DFT results

| Formula | Symmetry | Case | Method | Remark | Result |
|---|---|---|---|---|---|
| TiTaV2Ge2 | P4mm | - | MS-B86bl | - | D(E) averaged from about 0.2 eV below to about 0.2 eV above EF 0.412 states/eV per atom |
| WMoO4 | Cmmm, #65 | uniaxially strained by -2.25% along [001] | DFT-LDA | - | D(E) averaged from about 0.2 eV below to about 0.2 eV above EF 0.259 states/eV per atom |
| FeCo4Pd | P3m1, #156 | keeping the FeCo4Ni lattice | LAK | - | D(E) averaged from about 0.2 eV below to about 0.2 eV above EF 0.630 states/eV per atom; degree of spin polarisation around EF -62.02 %; maximum spin magnetic moment on a single atom 2.810 Bohr magnetons |
| Ir3Al5 | P2/m | - | HSE12s+SOC | - | D(E) averaged from about 0.2 eV below to about 0.2 eV above EF 0.215 states/eV per atom |
| RuPt | R-3m, #166 | - | HSE06 hybrid DFT | - | D(E) averaged from about 0.2 eV below to about 0.2 eV above EF 0.705 states/eV per atom; mean Fermi speed 7.244 10⁵ m/s |
| NbWS2Te2 | P3m1, #156 | - | BEEF-vdW | - | D(E) averaged from about 0.2 eV below to about 0.2 eV above EF 0.631 states/eV per atom |
| Ba2IrO4 | I4/mmm, #139 | under uniaxial strain of -1.5% in the [110] direction, other dimensions fixed | DFT (PBEsol) | - | D(E) averaged from about 0.2 eV below to about 0.2 eV above EF 0.494 states/eV per atom; E(ε) − E(0) 2.552 meV per atom; axial stress under uniaxial loading (tensile positive) -3.788 GPa |
| Ba2Au2Sn | Immm, #71 | biaxially strained by +1.5% in the (100) plane | mBEEF | - | D(E) averaged from about 0.2 eV below to about 0.2 eV above EF 0.294 states/eV per atom |
| LaCuSb | P-6m2, #187 | keeping the LaPtSb lattice | r2SCAN meta-GGA | - | D(E) averaged from about 0.2 eV below to about 0.2 eV above EF 0.781 states/eV per atom; mean Fermi speed 3.195 10⁵ m/s; free-carrier plasma energy averaged over all directions 3.216 eV; ab-plane unscreened plasma frequency 3.365 eV; intraband plasma frequency ωp (E ∥ c) 2.895 eV; direction-averaged resistivity scaling figure of merit (ρ0λ) 17.81 10⁻¹⁶ Ω m² |
| Ta4NbWC3 | P3m1, #156 | - | DFT-LDA | doubtful: the k-mesh, or the interpolation on it, may be too coarse | D(E) averaged from about 0.2 eV below to about 0.2 eV above EF 0.321 states/eV per atom |
| Ti2Pt2NiCuAl2 | P-4m2, #115 | - | DFT-LDA | - | D(E) averaged from about 0.2 eV below to about 0.2 eV above EF 0.646 states/eV per atom |
| CaYPt4In2 | P-6m2 | - | r2SCAN meta-GGA | - | D(E) averaged from about 0.2 eV below to about 0.2 eV above EF 0.375 states/eV per atom |